Simulation summary

r2SCAN meta-GGA run on low quartz (SiO₂), germanium–vacancy defect pair (Ge_Si–Va_O), μ_tot(q = +1) = 1 μB, μ_tot(q = 0) = 0 μB, q = 0 in a metastable atomic configuration (remark: one charge is never the lowest (negative U); this method missed its lab check) finished: (+/0) CTL above the VBM = 2.55 eV, (+/0) CTL below the CBM = 4.06 eV
HSE06 ΔSCF on r2SCAN+rVV10 geometries run on bare, unpassivated (001) surface of the monoclinic polymorph of HfO₂, C atom (in C3H9Si; bonded to 3 H and Si; C-Si 1.86 Å; one of 2 alike) of reacted SiHMe3 (split into C3H9Si (on Hf and O) and H (on Hf)), θ = 0.95 nm⁻² (remark: not checked against measurements; the surface is metastable, as it has a lower form; other products may be lower) finished: core-level C 1s binding-energy shift (relative to C bonded to 3 H and Si in gaseous SiHMe3) = -0.26 eV